DFT results

When InN (P-6m2) is calculated with PBE+D3(BJ), the density of states within about 0.2 eV of the Fermi energy is 0.183 states/eV per atom, the average band velocity magnitude at EF is 3.984 10⁵ m/s and the E − EWZ is 527.1 meV/atom.

When hexagonal ordered W0.5Mo0.5Sb (P-6m2) (+1.6% (10-10) biaxial strain) is calculated with PBE, the density of states within about 0.2 eV of the Fermi energy is 0.556 states/eV per atom, the average band velocity magnitude at EF is 4.787 10⁵ m/s, the strain-induced change in total energy is 7.678 meV/atom and the average in-plane normal stress (+ tensile, − compressive) is 3.770 GPa.

We ran WC on tetragonal Sn4Au2HfCa (P4/mmm) and found that its density of states within about 0.2 eV of the Fermi energy is 0.485 states/eV per atom.

We ran PBE on Hf2ZrC3 (I4/mmm) and found that its density of states within about 0.2 eV of the Fermi energy is 0.138 states/eV per atom, its direction-averaged Drude plasma frequency is 3.095 eV, its intraband plasma frequency ωp (E ∥ ab) is 3.079 eV, its c-axis unscreened plasma energy is 3.127 eV, its ⟨ρλ⟩ (orientational average) is 32.38 10⁻¹⁶ Ω m² and its bulk resistivity × MFP, basal plane is 32.96 10⁻¹⁶ Ω m².

We ran PBE+D3(BJ) on tetragonal LiPtSb3 (I4mm) (at the lattice parameters of PtZnSb3) (remark: doubtful) and found that its density of states within about 0.2 eV of the Fermi energy is 0.523 states/eV per atom.

When orthorhombic ordered VSn0.5Ge0.5H (Pmm2) is calculated with PBE, the density of states within about 0.2 eV of the Fermi energy is 0.546 states/eV per atom.

When trigonal ZnGeNAs (P3m1) (pressure: 7.5 GPa) is calculated with PBEsol, the density of states within about 0.2 eV of the Fermi energy is 0.477 states/eV per atom.

When Ta6NiZn (Pm-3) is calculated with LAK, the density of states within about 0.2 eV of the Fermi energy is 1.281 states/eV per atom.

We ran PBE on LuPtCu4 (F-43m) and found that its density of states within about 0.2 eV of the Fermi energy is 0.640 states/eV per atom.

We ran LDA on tetragonal Si2CGe (P-4m2) (-2% (001) biaxial strain) and found that its density of states within about 0.2 eV of the Fermi energy is 0.234 states/eV per atom and its average in-plane normal stress (+ tensile, − compressive) is -3.703 GPa.

When orthorhombic ordered Cd0.5Zn0.5Sb2 (F222) is calculated with vdW-DF-cx (remark: doubtful), the density of states within about 0.2 eV of the Fermi energy is 0.045 states/eV per atom.

When tetragonal ordered Hf0.4Zr0.6N (I4/mmm) (at the lattice parameters of Hf2Ti3N5) is calculated with PBEsol, the density of states within about 0.2 eV of the Fermi energy is 0.277 states/eV per atom.

When orthorhombic GaZr (Pnma) is calculated with LDA, the density of states within about 0.2 eV of the Fermi energy is 0.567 states/eV per atom.

We ran PBEsol on trigonal NiCrSe2 (P-3m1) (pressure: 2.5 GPa) and found that its density of states within about 0.2 eV of the Fermi energy is 0.613 states/eV per atom, its average band velocity magnitude at EF is 3.355 10⁵ m/s, its spin polarisation near the Fermi level is 53.26 % and its largest local spin magnetic moment μ_spin is 2.518 Bohr magnetons.

We ran r2SCAN on tetragonal TiMoB2 (I41md) and found that its density of states within about 0.2 eV of the Fermi energy is 0.220 states/eV per atom.

When Bi-IV (Cmce) is calculated with PBE, the density of states within about 0.2 eV of the Fermi energy is 0.540 states/eV per atom.

We ran PBE+D3 on orthorhombic Cu2Mg3O5 (Immm) and found that its density of states within about 0.2 eV of the Fermi energy is 0.509 states/eV per atom, its spin polarisation near the Fermi level is -100 % and its largest local spin magnetic moment μ_spin is 0.654 Bohr magnetons.

When tetragonal Mo2BC (molybdenum boron carbide) (I-4m2) (+2% (001) biaxial strain) is calculated with optB86b-vdW, the density of states within about 0.2 eV of the Fermi energy is 0.479 states/eV per atom.

When monoclinic Sn2Ni3Ag2 (C2/m) is calculated with PBEsol, the density of states within about 0.2 eV of the Fermi energy is 0.609 states/eV per atom.

We ran revPBE on W4MoCAs4 (P3m1) and found that its density of states within about 0.2 eV of the Fermi energy is 0.474 states/eV per atom.

We ran rev-vdW-DF2 on trigonal WNbSe2Te2 (P3m1) (biaxially strained by +3% in the (0001) plane, cell otherwise fixed) and found that its density of states within about 0.2 eV of the Fermi energy is 0.572 states/eV per atom, its strain-induced change in total energy is 20.01 meV/atom and its average in-plane normal stress (+ tensile, − compressive) is 4.453 GPa.

We ran r2SCAN on cubic YP (yttrium(III) phosphide) (Fm-3m) and found that its density of states within about 0.2 eV of the Fermi energy is 0.075 states/eV per atom, its Voigt–Reuss–Hill shear modulus is 64.48 GPa, its modulus of elasticity (Hill average) is 156.2 GPa, its stiffness matrix element C11 is 208.1 GPa, its stiffness matrix element C12 is 30.96 GPa and its stiffness matrix element C44 is 52.02 GPa.

We ran WC on orthorhombic MoTi3N2 (Imm2) (+1.5% strain applied along the [010] axis) and found that its density of states within about 0.2 eV of the Fermi energy is 0.730 states/eV per atom.

We ran r2SCAN on rhombohedral IrPd (R-3m) and found that its density of states within about 0.2 eV of the Fermi energy is 1.202 states/eV per atom and its average band velocity magnitude at EF is 4.123 10⁵ m/s.

When orthorhombic MoTi2N3 (Immm) (pressure: 12 GPa) is calculated with PBE, the density of states within about 0.2 eV of the Fermi energy is 0.454 states/eV per atom.

When orthorhombic Cu3Se2 (Cmm2) (biaxially strained by -3.6% in the (001) plane, cell otherwise fixed) is calculated with PBE (remark: doubtful: it relaxed to a cell whose proportions differ from the given one's by over 8%), the density of states within about 0.2 eV of the Fermi energy is 0.795 states/eV per atom, the strain-induced change in total energy is 23.89 meV/atom and the average in-plane normal stress (+ tensile, − compressive) is -6.317 GPa.

When tetragonal Nb2PbBaO6 (P4/mmm) is calculated with PBE, the density of states within about 0.2 eV of the Fermi energy is 0.295 states/eV per atom.

When tetragonal Cu2Li4GeSb (P-4m2) (+3.6% (100) biaxial strain) is calculated with PBEsol, the density of states within about 0.2 eV of the Fermi energy is 0.209 states/eV per atom.

We ran LDA on tetragonal Pd2SrGe2 (I4/mmm) (at the lattice parameters of SrNi2Ge2) and found that its density of states within about 0.2 eV of the Fermi energy is 0.591 states/eV per atom.

We ran PW91 on orthorhombic PdPtSi2 (Pmn21) (+2.4% (100) biaxial strain) and found that its density of states within about 0.2 eV of the Fermi energy is 0.256 states/eV per atom.

We ran LDA on AgF2 (Fm-3m) and found that its density of states within about 0.2 eV of the Fermi energy is 2.012 states/eV per atom and its average band velocity magnitude at EF is 1.067 10⁵ m/s.

We ran PBE on hexagonal CoFe2Ni (P-6m2) and found that its density of states within about 0.2 eV of the Fermi energy is 1.196 states/eV per atom, its average band velocity magnitude at EF is 2.260 10⁵ m/s, its spin polarisation near the Fermi level is -65.97 %, its largest local spin magnetic moment μ_spin is 2.478 Bohr magnetons, its direction-averaged Drude plasma frequency is 5.319 eV and its intraband plasma frequency ωp (E ∥ ab) is 5.451 eV.